Computed values

Task: estimate the DFT (r2SCAN) result for monoclinic Cr₂Pd₄Pt₃ in C2/m.
Answer: ρ × λ (worst axis) 14.6 ×10⁻¹⁶ Ω m²

Task: estimate the DFT (r2SCAN) result for orthorhombic Ba₆Ti₅S₁₅F in C222₁.
Answer: c-axis hole effective mass 2.2 m0, hole eff. mass (b direction) 2.3 m0 and effective hole mass parallel to a 2.8 m0

Task: estimate the DFT (r2SCAN) result for MnPd6Cu in Fm-3m.
Answer: Bader volume averaged over Mn sites 10.6 Å³, Bader volume averaged over Pd sites 15.7 Å³ and Bader volume averaged over Cu sites 11.4 Å³

Q: What does r2SCAN+rVV10 give for SrYAgTe3 in Cmcm?
A: The bulk modulus K is 42 GPa.

Task: estimate the r2SCAN+rVV10 result for tetragonal Ni₅AsSe₂ in I4/mmm.
Answer: DOS at EF 0.71 per eV per atom

Q: What does DFT (r2SCAN) give for rhombohedral Li₃NdSe₃ in R3̄?
A: The nearest-neighbour Li–Se distance is 2.57 Å and the nearest-neighbour Nd–Se distance is 2.95 Å.

Q: What does DFT (r2SCAN) give for tetragonal LiEuCo₄P₄ in P4/mmm?
A: The calculated VBM–CBM gap is 0.00 eV.

Task: estimate the r2SCAN+rVV10 result for RbNaZnS2 in C2/c.
Answer: Rb 4p orbital occupancy per atom 6.0, VBM-referenced center of mass of the occupied Rb 4p partial DOS -10.56 eV, Zn 3d orbital occupancy per atom 10, VBM-referenced center of mass of the occupied Zn 3d partial DOS -5.67 eV, S 3p orbital occupancy per atom 5.3 and VBM-referenced center of mass of the occupied S 3p partial DOS -1.45 eV